Relaxed structures from a DFT study of CH3CH2CHCH2 adsorbed on Ir(100)

They can include metastable forms and reference structures, such as a clean host or a free molecule. Learned potentials proposed many of the starting structures, and made any amorphous part.

A slab (C4H8Ir80), relaxed in rev-vdW-DF2 with the first 48 atoms held:
92
Lattice="10.9144 0 0 0 10.9144 0 0 0 25" pbc="T T F"
Ir 0 0 6
Ir 2.729 0 6
Ir 5.457 0 6
Ir 8.186 0 6
Ir 0 2.729 6
Ir 2.729 2.729 6
Ir 5.457 2.729 6
Ir 8.186 2.729 6
Ir 0 5.457 6
Ir 2.729 5.457 6
Ir 5.457 5.457 6
Ir 8.186 5.457 6
Ir 0 8.186 6
Ir 2.729 8.186 6
Ir 5.457 8.186 6
Ir 8.186 8.186 6
Ir 1.364 1.364 7.929
Ir 4.093 1.364 7.929
Ir 6.822 1.364 7.929
Ir 9.55 1.364 7.929
Ir 1.364 4.093 7.929
Ir 4.093 4.093 7.929
Ir 6.822 4.093 7.929
Ir 9.55 4.093 7.929
Ir 1.364 6.822 7.929
Ir 4.093 6.822 7.929
Ir 6.822 6.822 7.929
Ir 9.55 6.822 7.929
Ir 1.364 9.55 7.929
Ir 4.093 9.55 7.929
Ir 6.822 9.55 7.929
Ir 9.55 9.55 7.929
Ir 0 0 9.859
Ir 2.729 0 9.859
Ir 5.457 0 9.859
Ir 8.186 0 9.859
Ir 0 2.729 9.859
Ir 2.729 2.729 9.859
Ir 5.457 2.729 9.859
Ir 8.186 2.729 9.859
Ir 0 5.457 9.859
Ir 2.729 5.457 9.859
Ir 5.457 5.457 9.859
Ir 8.186 5.457 9.859
Ir 0 8.186 9.859
Ir 2.729 8.186 9.859
Ir 5.457 8.186 9.859
Ir 8.186 8.186 9.859
Ir 1.369 1.365 11.812
Ir 4.095 1.363 11.815
Ir 6.817 1.366 11.814
Ir 9.551 1.362 11.81
Ir 1.361 4.097 11.834
Ir 4.093 4.094 11.821
Ir 6.825 4.098 11.836
Ir 9.549 4.089 11.828
Ir 1.36 6.817 11.837
Ir 4.093 6.821 11.82
Ir 6.827 6.815 11.836
Ir 9.552 6.824 11.83
Ir 1.368 9.549 11.811
Ir 4.095 9.554 11.813
Ir 6.819 9.55 11.813
Ir 9.551 9.551 11.811
Ir 0.002 0 13.634
Ir 2.728 0 13.637
Ir 5.459 0.001 13.639
Ir 8.185 0.002 13.635
Ir 0.004 2.705 13.633
Ir 2.731 2.722 13.639
Ir 5.455 2.726 13.64
Ir 8.184 2.707 13.635
Ir 5.447 5.458 13.648
Ir 0.004 8.21 13.644
Ir 2.735 8.197 13.634
Ir 5.454 8.19 13.639
Ir 8.181 8.21 13.633
Ir 2.743 5.455 13.651
Ir 8.209 5.462 13.695
Ir 10.893 5.455 13.695
C 8.856 5.523 15.736
C 10.346 5.419 15.784
H 2.202 6.09 15.965
H 10.671 4.406 16.079
H 8.473 6.473 16.138
H 0.055 7.474 16.102
H 8.332 4.666 16.188
C 0.151 6.482 16.602
C 1.611 6.176 16.903
H 1.714 5.22 17.44
H 2.075 6.97 17.505
H 10.515 6.589 17.558

A slab (C4H8Ir80), relaxed in rev-vdW-DF2 with the first 48 atoms held:
92
Lattice="10.9144 0 0 0 10.9144 0 0 0 25" pbc="T T F"
Ir 0 0 6
Ir 2.729 0 6
Ir 5.457 0 6
Ir 8.186 0 6
Ir 0 2.729 6
Ir 2.729 2.729 6
Ir 5.457 2.729 6
Ir 8.186 2.729 6
Ir 0 5.457 6
Ir 2.729 5.457 6
Ir 5.457 5.457 6
Ir 8.186 5.457 6
Ir 0 8.186 6
Ir 2.729 8.186 6
Ir 5.457 8.186 6
Ir 8.186 8.186 6
Ir 1.364 1.364 7.929
Ir 4.093 1.364 7.929
Ir 6.822 1.364 7.929
Ir 9.55 1.364 7.929
Ir 1.364 4.093 7.929
Ir 4.093 4.093 7.929
Ir 6.822 4.093 7.929
Ir 9.55 4.093 7.929
Ir 1.364 6.822 7.929
Ir 4.093 6.822 7.929
Ir 6.822 6.822 7.929
Ir 9.55 6.822 7.929
Ir 1.364 9.55 7.929
Ir 4.093 9.55 7.929
Ir 6.822 9.55 7.929
Ir 9.55 9.55 7.929
Ir 0 0 9.859
Ir 2.729 0 9.859
Ir 5.457 0 9.859
Ir 8.186 0 9.859
Ir 0 2.729 9.859
Ir 2.729 2.729 9.859
Ir 5.457 2.729 9.859
Ir 8.186 2.729 9.859
Ir 0 5.457 9.859
Ir 2.729 5.457 9.859
Ir 5.457 5.457 9.859
Ir 8.186 5.457 9.859
Ir 0 8.186 9.859
Ir 2.729 8.186 9.859
Ir 5.457 8.186 9.859
Ir 8.186 8.186 9.859
Ir 1.364 1.368 11.829
Ir 4.09 1.361 11.834
Ir 6.823 1.365 11.819
Ir 9.555 1.359 11.836
Ir 1.365 4.095 11.81
Ir 4.098 4.093 11.813
Ir 6.822 4.095 11.816
Ir 9.546 4.091 11.814
Ir 1.365 6.82 11.81
Ir 4.097 6.824 11.814
Ir 6.822 6.818 11.815
Ir 9.546 6.822 11.813
Ir 1.365 9.547 11.829
Ir 4.088 9.555 11.836
Ir 6.822 9.55 11.819
Ir 9.555 9.557 11.836
Ir 5.469 0 13.645
Ir 8.173 0 13.648
Ir 5.459 2.732 13.64
Ir 8.184 2.731 13.64
Ir 2.732 2.752 13.634
Ir 10.913 2.751 13.635
Ir -0.001 5.456 13.635
Ir 2.73 5.456 13.634
Ir 5.456 5.458 13.639
Ir 8.187 5.457 13.639
Ir 2.729 8.158 13.643
Ir 5.463 8.182 13.638
Ir 8.183 8.182 13.639
Ir 10.908 8.161 13.632
Ir 2.71 0 13.694
Ir 0.024 10.91 13.695
C 0.661 10.871 15.743
C 2.152 0 15.777
H 2.527 0.988 16.097
H 2.51 8.812 16.131
H 0.168 0.837 16.179
H 0.239 9.94 16.151
H 3.932 9.842 16.376
C 2.843 9.794 16.539
C 2.539 9.853 18.042
H 1.462 9.761 18.24
H 2.883 10.808 18.47
H 3.055 9.039 18.57

A slab (C4H8Ir80), relaxed in rev-vdW-DF2 with the first 48 atoms held:
92
Lattice="10.9144 0 0 0 10.9144 0 0 0 25" pbc="T T F"
Ir 0 0 6
Ir 2.729 0 6
Ir 5.457 0 6
Ir 8.186 0 6
Ir 0 2.729 6
Ir 2.729 2.729 6
Ir 5.457 2.729 6
Ir 8.186 2.729 6
Ir 0 5.457 6
Ir 2.729 5.457 6
Ir 5.457 5.457 6
Ir 8.186 5.457 6
Ir 0 8.186 6
Ir 2.729 8.186 6
Ir 5.457 8.186 6
Ir 8.186 8.186 6
Ir 1.364 1.364 7.929
Ir 4.093 1.364 7.929
Ir 6.822 1.364 7.929
Ir 9.55 1.364 7.929
Ir 1.364 4.093 7.929
Ir 4.093 4.093 7.929
Ir 6.822 4.093 7.929
Ir 9.55 4.093 7.929
Ir 1.364 6.822 7.929
Ir 4.093 6.822 7.929
Ir 6.822 6.822 7.929
Ir 9.55 6.822 7.929
Ir 1.364 9.55 7.929
Ir 4.093 9.55 7.929
Ir 6.822 9.55 7.929
Ir 9.55 9.55 7.929
Ir 0 0 9.859
Ir 2.729 0 9.859
Ir 5.457 0 9.859
Ir 8.186 0 9.859
Ir 0 2.729 9.859
Ir 2.729 2.729 9.859
Ir 5.457 2.729 9.859
Ir 8.186 2.729 9.859
Ir 0 5.457 9.859
Ir 2.729 5.457 9.859
Ir 5.457 5.457 9.859
Ir 8.186 5.457 9.859
Ir 0 8.186 9.859
Ir 2.729 8.186 9.859
Ir 5.457 8.186 9.859
Ir 8.186 8.186 9.859
Ir 1.369 1.365 11.812
Ir 4.094 1.363 11.815
Ir 6.817 1.366 11.814
Ir 9.551 1.362 11.81
Ir 1.361 4.097 11.834
Ir 4.093 4.094 11.821
Ir 6.825 4.098 11.836
Ir 9.549 4.089 11.829
Ir 1.36 6.817 11.837
Ir 4.093 6.822 11.82
Ir 6.826 6.816 11.835
Ir 9.552 6.824 11.83
Ir 1.368 9.549 11.812
Ir 4.095 9.554 11.813
Ir 6.818 9.55 11.813
Ir 9.551 9.551 11.811
Ir 0.002 0.001 13.634
Ir 2.728 0.001 13.637
Ir 5.458 0.001 13.639
Ir 8.185 0.001 13.635
Ir 0.003 2.706 13.634
Ir 2.73 2.723 13.639
Ir 5.455 2.726 13.64
Ir 8.184 2.707 13.635
Ir 2.743 5.455 13.65
Ir 5.446 5.458 13.648
Ir 0.003 8.211 13.646
Ir 2.735 8.197 13.634
Ir 5.454 8.19 13.638
Ir 8.18 8.21 13.632
Ir 8.208 5.462 13.694
Ir 10.893 5.457 13.697
C 8.848 5.517 15.736
C 10.341 5.45 15.786
H 2.181 6.17 15.985
H 10.692 4.452 16.098
H 8.44 6.453 16.145
H 0.009 7.526 16.055
H 8.347 4.643 16.179
C 0.116 6.548 16.585
C 1.577 6.279 16.911
H 1.69 5.346 17.484
H 10.465 6.675 17.529
H 2.019 7.101 17.491

A slab (C4H8Ir80), relaxed in rev-vdW-DF2 with the first 48 atoms held:
92
Lattice="10.9144 0 0 0 10.9144 0 0 0 25" pbc="T T F"
Ir 0 0 6
Ir 2.729 0 6
Ir 5.457 0 6
Ir 8.186 0 6
Ir 0 2.729 6
Ir 2.729 2.729 6
Ir 5.457 2.729 6
Ir 8.186 2.729 6
Ir 0 5.457 6
Ir 2.729 5.457 6
Ir 5.457 5.457 6
Ir 8.186 5.457 6
Ir 0 8.186 6
Ir 2.729 8.186 6
Ir 5.457 8.186 6
Ir 8.186 8.186 6
Ir 1.364 1.364 7.929
Ir 4.093 1.364 7.929
Ir 6.822 1.364 7.929
Ir 9.55 1.364 7.929
Ir 1.364 4.093 7.929
Ir 4.093 4.093 7.929
Ir 6.822 4.093 7.929
Ir 9.55 4.093 7.929
Ir 1.364 6.822 7.929
Ir 4.093 6.822 7.929
Ir 6.822 6.822 7.929
Ir 9.55 6.822 7.929
Ir 1.364 9.55 7.929
Ir 4.093 9.55 7.929
Ir 6.822 9.55 7.929
Ir 9.55 9.55 7.929
Ir 0 0 9.859
Ir 2.729 0 9.859
Ir 5.457 0 9.859
Ir 8.186 0 9.859
Ir 0 2.729 9.859
Ir 2.729 2.729 9.859
Ir 5.457 2.729 9.859
Ir 8.186 2.729 9.859
Ir 0 5.457 9.859
Ir 2.729 5.457 9.859
Ir 5.457 5.457 9.859
Ir 8.186 5.457 9.859
Ir 0 8.186 9.859
Ir 2.729 8.186 9.859
Ir 5.457 8.186 9.859
Ir 8.186 8.186 9.859
Ir 1.369 1.368 11.836
Ir 4.087 1.369 11.836
Ir 6.821 1.361 11.813
Ir 9.552 1.36 11.814
Ir 1.36 4.092 11.828
Ir 4.095 4.095 11.83
Ir 6.822 4.094 11.811
Ir 9.547 4.093 11.81
Ir 1.369 6.818 11.834
Ir 4.088 6.817 11.837
Ir 6.82 6.825 11.811
Ir 9.55 6.826 11.812
Ir 1.365 9.55 11.821
Ir 4.093 9.55 11.82
Ir 6.825 9.552 11.813
Ir 9.549 9.552 11.815
Ir 8.186 0.001 13.639
Ir 5.481 2.724 13.632
Ir 8.187 2.728 13.635
Ir 10.892 2.727 13.635
Ir 5.481 5.461 13.644
Ir 8.185 5.459 13.634
Ir 10.891 5.461 13.633
Ir 5.469 8.191 13.634
Ir 8.186 8.185 13.637
Ir 10.908 8.188 13.639
Ir 2.729 10.904 13.648
Ir 5.461 10.911 13.639
Ir 10.912 10.913 13.64
Ir 2.733 2.752 13.695
Ir 2.726 5.435 13.695
Ir 2.726 8.2 13.652
C 2.787 3.396 15.736
C 2.681 4.886 15.784
H 3.364 7.657 15.963
H 3.737 3.015 16.14
H 1.665 5.208 16.073
H 4.734 5.505 16.122
H 1.93 2.871 16.187
C 3.738 5.606 16.611
C 3.432 7.067 16.903
H 2.469 7.176 17.425
H 4.218 7.53 17.517
H 3.831 5.058 17.571

A slab (C4H8Ir80), relaxed in rev-vdW-DF2 with the first 48 atoms held:
92
Lattice="10.9144 0 0 0 10.9144 0 0 0 25" pbc="T T F"
Ir 0 0 6
Ir 2.729 0 6
Ir 5.457 0 6
Ir 8.186 0 6
Ir 0 2.729 6
Ir 2.729 2.729 6
Ir 5.457 2.729 6
Ir 8.186 2.729 6
Ir 0 5.457 6
Ir 2.729 5.457 6
Ir 5.457 5.457 6
Ir 8.186 5.457 6
Ir 0 8.186 6
Ir 2.729 8.186 6
Ir 5.457 8.186 6
Ir 8.186 8.186 6
Ir 1.364 1.364 7.929
Ir 4.093 1.364 7.929
Ir 6.822 1.364 7.929
Ir 9.55 1.364 7.929
Ir 1.364 4.093 7.929
Ir 4.093 4.093 7.929
Ir 6.822 4.093 7.929
Ir 9.55 4.093 7.929
Ir 1.364 6.822 7.929
Ir 4.093 6.822 7.929
Ir 6.822 6.822 7.929
Ir 9.55 6.822 7.929
Ir 1.364 9.55 7.929
Ir 4.093 9.55 7.929
Ir 6.822 9.55 7.929
Ir 9.55 9.55 7.929
Ir 0 0 9.859
Ir 2.729 0 9.859
Ir 5.457 0 9.859
Ir 8.186 0 9.859
Ir 0 2.729 9.859
Ir 2.729 2.729 9.859
Ir 5.457 2.729 9.859
Ir 8.186 2.729 9.859
Ir 0 5.457 9.859
Ir 2.729 5.457 9.859
Ir 5.457 5.457 9.859
Ir 8.186 5.457 9.859
Ir 0 8.186 9.859
Ir 2.729 8.186 9.859
Ir 5.457 8.186 9.859
Ir 8.186 8.186 9.859
Ir 1.371 1.357 11.804
Ir 4.1 1.359 11.81
Ir 6.835 1.384 11.833
Ir 9.551 1.371 11.817
Ir 1.36 4.093 11.815
Ir 4.091 4.093 11.811
Ir 6.817 4.093 11.825
Ir 9.547 4.095 11.844
Ir 1.348 6.812 11.828
Ir 4.094 6.823 11.812
Ir 6.836 6.807 11.835
Ir 9.549 6.822 11.825
Ir 1.371 9.547 11.809
Ir 4.098 9.548 11.818
Ir 6.822 9.55 11.813
Ir 9.551 9.553 11.81
Ir 0.035 2.698 13.624
Ir 2.732 2.725 13.633
Ir 5.433 2.724 13.637
Ir 2.739 5.456 13.636
Ir 5.434 5.46 13.635
Ir 0.007 8.207 13.636
Ir 2.732 8.186 13.637
Ir 5.456 8.188 13.642
Ir 8.186 8.21 13.632
Ir 0.005 10.91 13.635
Ir 2.731 10.913 13.634
Ir 5.458 10.912 13.638
Ir 8.189 10.905 13.636
Ir 8.18 2.668 13.707
Ir 0.052 5.467 13.686
Ir 8.142 5.515 13.761
H 8.729 3.179 15.529
C 8.268 4.236 15.493
H 10.326 4.926 15.538
C 9.248 5.313 15.588
H 7.376 4.295 16.122
H 9.603 7.316 16.265
C 9.112 6.399 16.633
H 8.044 6.642 16.76
H 10.804 5.743 17.845
C 9.733 5.969 17.967
H 9.238 5.072 18.367
H 9.64 6.772 18.711
